Computed values

Formula, System, Method, Remark, Result
Si substituting for Mo at the (103)[010] symmetric tilt grain boundary in C11b MoSi2, "substituting on the most open Mo site, one antisite atom per 0.99 nm²", DFT (r2SCAN), not checked against measurements, segregation energy relative to a substitutional site in bulk MoSi₂ (negative = favorable segregation) -1.28 eV
Sb on the Si site at the coincidence interface between tetragonal MoSi₂(110) and Ti-terminated TiN(111), "Γ = 1/0.71 atoms/nm², 4:9 interface supercell, twisted by 0.1°, TiN lattice strained 0.9% and 0.6%", DFT (r2SCAN), "not checked against measurements; an idealized interface, with no sites tried inside the TiN", solute segregation energy to the energetically preferred site from a substitutional site in bulk MoSi₂ (negative if bound) -0.56 eV
C substituting for Si at the coincidence interface of tetragonal MoSi2(110) with β-Si3N4(0001), "solute at the most open of the Si sites, 0.53 nm² of interface per solute, matching 3:1 surface unit cells, rotated 29.9°, Si₃N₄ at 3.1% and 2.8% strain", DFT (r2SCAN), "not checked against measurements; an idealized interface, with no sites tried inside the Si3N4; the solute relaxes over 1 Å off that site", segregation energy relative to a substitutional site in bulk MoSi₂ (negative = favorable segregation) -1.89 eV
B substituting for Si at the coincidence interface of tetragonal MoSi2(110) with Si-terminated 3C-SiC(111), "substituting on the most compressed Si site, one solute atom per 0.71 nm², matched at 4:9 surface cells, rotated by 0.1°, SiC strained by -2% and -2.3%", DFT (r2SCAN), "not checked against measurements; an idealized interface, with no sites tried inside the SiC", segregation energy relative to a substitutional site in bulk MoSi₂ (negative = favorable segregation) 0.10 eV